Computed values

Formula, Space group, Case, Method, Remark, Result
PbGeO3, No. 8, -, LDA, -, shortest bond length from O to its first coordination sphere 1.738 angstrom; longest O–neighbour distance in the first coordination sphere 2.152 angstrom
SrEuAsI, No. 160, [1-100]–[0001] shear strain: +6.75%, WC, -, total magnetic moment per atom 1.75 μB per atom
ordered Mg0.5Zn0.5S, No. 8, +1.2% biaxial strain parallel to (001), r²SCAN, -, calculated Eg^dir 3.295 eV
InBAl2N4, No. 111, -, RPBE, -, ΔEf -0.49 eV atom⁻¹
K2PtC2, P-3m1, -, PBEsol, doubtful, harmonic average of the effective mass of holes over crystal directions 0.490 m_e
HfSiCN, No. 160, -, PET-OMat-S (machine-learned potential), doubtful: the cell is unstable against strain in DFT, elastic tensor component C11 -5332 GPa; elastic tensor component C12 5824 GPa; elastic tensor component C13 102.9 GPa; elastic tensor component C33 434.4 GPa; elastic tensor component C44 -4549 GPa
MoIn2B2, Imm2, -, PET-MAD-S 1.6 (machine-learned potential), -, G_Hill 44.12 GPa; Hill Young's modulus EH 115.9 GPa; νH 0.314; longitudinal acoustic velocity (polycrystalline average) 4.684 km/s; S-wave velocity of the polycrystalline material 2.441 km/s; Debye temperature from elastic constants 325.6 K
TaHf6C7, No. 12, -, PET-OMat-S (machine-learned potential), -, atomic volume 12.3 Å3/atom